| Crystal | Case | Functional | Remark | Thermodynamically stable charge state over the entire 1L-WS2 band gap [e] |
|---|---|---|---|---|
| V_O + Cl near the interface of amorphous HfO2 on single-layer WS2 | 1.1 Å into the a-HfO2 from interface 1 | r²SCAN+rVV10 | one site in one model; shallow levels aren't counted | 1 |